We ran r2SCAN on hexagonal CuInPr [P-62m, no. 189] and found that its volume-normalised absorption cross-section of a small spherical particle in water over 400–700 nm is 14 μm²/μm³ and its volume-normalised absorption cross-section of a small spherical particle in water over 700–1350 nm is 5.2 μm²/μm³.